a CuInP2S6-type monolayer of CuAlP2S6, uniform polarization reversal at fixed lattice by LDA (remark: not checked against measurements) => ΔE_sw 121.73 meV per 10-atom cell
a CuInP2S6-type monolayer of CuLaP2Se6, uniform polarization reversal at fixed lattice by LDA (remark: not checked against measurements) => ΔE_sw 132.37 meV per 10-atom cell